First-principles data

compound	symmetry	case	theory	remark	result
hexagonal B4 Sc1 Zr1	P6/mmm	-	GGA-PBEsol	-	computed bandgap energy 0.00 eV
hexagonal Ag1 Cu1 Mg3 Y3 Zn1	P-6	-	r²SCAN	-	V/N 22.5 Å³/atom
hexagonal B1 Fe4 U1	P6/mmm	-	GGA-PBEsol	doubtful	magnetic moment 0.41 μB/atom
orthorhombic Ag2 Hf1 Rb2 Se4	C222	-	LDA	-	computed E_g (direct) 1.806 eV
tetragonal Ru3 Ti2 Y1	P4/mmm	-	PBEsol+DMFT	-	maximum long-time d-shell magnetic moment in the paramagnetic phase 0.050 μB; instantaneous d-shell moment (maximum over sites) 1.546 μB; effective mass enhancement 1.103
tetragonal K1 La1 O6 Sn2	P4/mmm	-2.4% uniaxial deformation along [100]	MACE-MPA-0 (machine-learned potential)	-	V/N 13.6 Å³/atom
rhombohedral Fe1 Ir2 Zn1	R-3m	spin-parallel state	HSE	-	electronic DOS in a window of about ±0.4 eV centered on the Fermi energy 0.406 states/eV per atom; spin polarization near the Fermi level -36.71 %; maximum site-projected spin moment 3.425 μB
monoclinic Se4 Te1 Zr1	C2/m	-	MS2	-	directionally averaged hole effective mass (harmonic mean) 0.173 m0